Calculated properties

Compound	Symmetry	System	Functional	Result	measured
8H-zinc sulfide	-	point defect Mo$_{Zn}$ (site 2 of 4), 1/24 substitution	HSE06	theoretical width of the largest electronic gap close to E$_{F}$ 1.623 eV; theoretical E$_{LUMO}$ − E$_{HOMO}$ 1.376 eV	undoped ZnS (8H, P63mc): band gap 3.83 eV
Sr3Sn2O7	Cmcm	Mn substituting for Sn, 1 in 8	HSE06	theoretical width of the largest electronic gap close to E$_{F}$ 3.550 eV; theoretical E$_{LUMO}$ − E$_{HOMO}$ 3.550 eV; total magnetic moment per cell 3 μB; largest local magnetic moment (spin contribution) 2.781 μB	-